crystal	space group	theory	bulk modulus [GPa]
Al2As3In3Sb2	R3m, no. 160	PET-OMat-S+D3(BJ) (machine-learned potential)	53
GeSc2Se4	Fd-3m, no. 227	DFT-PBEsol	55
MgInZr8Ag2	I4/mmm	MACE-MPA-0 (machine-learned potential)	81
Nb4W5	P-3m1, no. 164	PET-OMat-S (machine-learned potential)	233
In3GaSe4I4	P1	rVV10	19
Zn3STe2	Cmc21	PET-OMAD-S (machine-learned potential)	56
Ru2Sc3Zn	P4/mmm, no. 123	DFT-PBEsol	118
ScCu2Ga3	P6/mmm	DFT-PBEsol	110